The (0001) surface of trigonal Pd2TeSe6 (space group P-31m) (9.7-Å-thick slab) was studied in r2SCAN, where its work function φ equals 5.1 eV. Within vdW-DF, the (10-10) surface of hexagonal Y3NiAl3Ge2 (space group P-62m) (6.0-Å-thick slab) is found to have a work function φ of 3.0 eV. Within HSE06+D3, a 2D sheet of rhombohedral chromium disulfide (space group R3m) (3-layer-thick film) (remark: doubtful) is found to have a harmonic average of the effective mass of holes over crystal directions of 2.291 m_0. Within LDA, neutral antisite cobalt on the rhodium sublattice in tetragonal Mn4RhCo3 (space group I4/mmm) (pure-element reservoirs, 32-atom supercell) is found to have a defect formation energy of 0.0 eV. Silicon-site gold (site 3 of 3) in HP2-silicon disulfide (substituted fraction x = 1/12) was studied in mTASK, where its total spin magnetic moment of the cell equals 1 μB and its maximum local spin moment equals 0.235 μB. Within BLYP, germanium-site titanium in stannite copper zinc germanium selenide (space group I-42m) (substituted fraction x = 1/4) (remark: doubtful: it includes the strain energy of another functional's geometry) is found to have a ΔE_sub of -2.6 eV. Within rVV10, triclinic W2Te5Se (space group P1) is found to have a formation energy of 0.1 eV/atom. Rhodium-site gold in L12 VRh3 (substituted fraction x = 1/24) was studied in rev-vdW-DF2, where its density of states within about 0.4 eV of the Fermi energy equals 0.805 states/eV per atom. Within HSE06, the (111) surface of cubic cesium hafnium bromide (18.7-Å-thick slab) is found to have an electron affinity of 2.5 eV. Thallium-site lead in trigonal ScTlGeBr6 (space group P312) (substituted fraction x = 1/6) was studied in PBEsol, where its total spin magnetic moment of the cell equals 1 μB and its maximum local spin moment equals 0.133 μB. Within HSE06, a (10-10)-cut slab of Ta2NbP3 (thickness ≈ 10 Å, indexed as {11-20} in the underlying hexagonal cell, Ti substituted for the outermost Ta) is found to have a theoretical E_gap of 0.0 eV. A neutral gallium vacancy defect (4-fold site) in tetragonal Ca2InGa3Al4 (space group P-4m2) (supercell size: 40 atoms) was studied in r2SCAN, where its average outward relaxation of the first-neighbor shell around the defect equals -0.133 Å and its max. displacement of host atoms equals 0.179 Å. Within HSE06, selenium-site bromine in triclinic CdAl2S3Se (space group P1) (substituted fraction x = 1/5) (remark: doubtful: it includes the strain energy of another functional's geometry) is found to have a ΔE_sub of 2.0 eV. B substituting for Si (site 1 of 4) in Ge3Si (space group P3m1) (1 in 12) was studied in r2SCAN, where its ΔE_sub equals 1.1 eV. tetragonal Mg3Au2Zn (space group P4/mmm) was studied in PBEsol, where its lowest optical-branch frequency at the BZ center (negative for an imaginary mode) equals 60.79 cm⁻¹. Within SevenNet-0 (machine-learned potential), BaSrMgGa2As4 (space group Cm) is found to have an average volume per atom of 26 Å³ per atom. Within MACE-MPA-0 (machine-learned potential), the (11-20) surface of YCuSi (space group P63/mmc) (10.2 Å film) is found to have a specific surface energy of 1.5 J m⁻². Within r2SCAN, the (110) surface of tetragonal PtCu4 (space group I4/mmm) (7.7-Å-thick slab) is found to have a specific surface energy of 1.8 J m⁻². The (100) surface of tetragonal BaMgGaSn2 (space group I-4m2) (9.4-Å-thick slab) was studied in r2SCAN, where its density of states within about 0.2 eV of the Fermi energy equals 0.416 states/eV per atom. Within PBEsol, P substituting for Si (site 8 of 10) in SnGeSi10 (space group Pmm2) (1 in 20) is found to have a theoretical E_gap (HOMO-LUMO) of 0.000 eV. copper molybdate-III was studied in r2SCAN (remark: not the ground state), where its maximum local spin moment equals 0.686 μB. Lead-site aluminum (site 3 of 3) in triclinic Pb3Cd4S5Se2 (space group P1) (substituted fraction x = 1/6) was studied in LDA (remark: doubtful: it includes the strain energy of another functional's geometry), where its ΔE_sub equals 0.0 eV. Within PET-OMat-S (machine-learned potential), orthorhombic Ba3SrNi2H8 (space group Amm2) is found to have a formation energy of -0.4 eV/atom. Niobium-site titanium (site 2 of 2) in hexagonal niobium diselenide (space group P63/mmc) (dopant: Ti, 25%) was studied in vdW-DF3-opt1, where its density of states within about 0.4 eV of the Fermi energy equals 0.599 states/eV per atom. A 2D sheet of monoclinic In4S3Se3 (space group Pm) (1 ML) was studied in sX-LDA, where its theoretical E_gap equals 1.0 eV. rhombohedral Ti2W5 (space group R-3m) was studied in MACE-MPA-0 (machine-learned potential), where its modulus of rigidity (Hill average) equals 104.9 GPa, its VRH Young's modulus equals 278.3 GPa, its C11 equals 406.2 GPa, its C12 equals 194.4 GPa, its C13 equals 207.1 GPa and its C33 equals 376.9 GPa. The (100) surface of tetragonal Fe2PdNi (space group I4/mmm) (9.0-Å-thick slab) was studied in HSEsol (remark: doubtful: it includes the strain energy of another functional's geometry), where its specific surface energy equals 2.1 J m⁻². A sheet of SnTaVS6 (space group Cm) (1 layer) was studied in HSE06+D3(BJ), where its magnetic moment equals 0.2 μ_B/atom. Copper-site silver in tetragonal SrPt2CuGa (space group I-4m2) (substituted fraction x = 1/5) was studied in r2SCAN, where its a-axis lattice constant equals 4.235 Å, its unit-cell edge length c equals 10.96 Å, its average of the 4 shortest interatomic distances from the doping site equals 2.679 Å and its ΔV_atom/V_atom equals 1.444 %. triclinic PdSi3P2 (space group P1) was studied in PBEsol, where its theoretical E_gap equals 0.0 eV. The (110) surface of tetragonal Sc2RuNi (space group P4/mmm) (11.2-Å-thick slab) was studied in HSE06, where its density of states within about 0.2 eV of the Fermi energy equals 0.548 states/eV per atom. Within PBEsol, monoclinic GaSiGe2C3N (space group Pm) is found to have an electron band mass of 0.36 m_0.